{"compound": "Ga2SeS", "space_group": "R3m", "system": "neutral gallium on the sulfur site (GaS), 28-atom simulation cell, with respect to the elemental phases", "method": "rev-vdW-DF2", "formation enthalpy [eV]": 3.19}
{"compound": "PdCu3", "space_group": "P63/mmc", "system": "neutral nitrogen interstitial (N_i), 24-atom cell, Pd-rich growth conditions", "method": "mBEEF", "remark": "doubtful: it includes the strain energy of another functional's geometry", "formation enthalpy [eV]": 1.73}
{"compound": "Y6RuIn2", "space_group": "P-62m", "system": "neutral indium on the yttrium site (InY) (13-fold site), 54-atom simulation cell, with respect to the elemental phases", "method": "PBEsol", "formation enthalpy [eV]": -0.11}
{"compound": "HgZn5Se3Te3", "space_group": "Cm", "system": "neutral selenium vacancy (VSe) (next to 2 Hg and 2 Zn), 36-atom simulation cell, with respect to the elemental phases", "method": "HSE06", "remark": "doubtful: it includes the strain energy of another functional's geometry", "formation enthalpy [eV]": 2.00}
{"compound": "Ge6SSeTe4", "space_group": "Pm", "system": "neutral Ge vacancy (next to 2 S, 2 Se and 2 Te), 24-atom cell, from the pure elements", "method": "PET-OMAD-S (machine-learned potential)", "formation enthalpy [eV]": 0.05}
{"compound": "In3Ga3AlAs7", "space_group": "P1", "system": "neutral arsenic on the gallium site (AsGa) (site 2 of 3), 28-atom simulation cell, with respect to the elemental phases", "method": "PBEsol", "formation enthalpy [eV]": 1.89}
{"compound": "Ba3In5", "space_group": "P63/mmc", "system": "neutral indium vacancy (VIn) (10-fold site), 32-atom cell, Ba-rich growth conditions", "method": "PBEsol", "formation enthalpy [eV]": 0.74}
{"compound": "SrAgO2", "space_group": "P4/mmm", "system": "neutral Sr vacancy, 32-atom cell, from the pure elements", "method": "MS-B86bl", "remark": "doubtful: it includes the strain energy of another functional's geometry", "formation enthalpy [eV]": 6.35}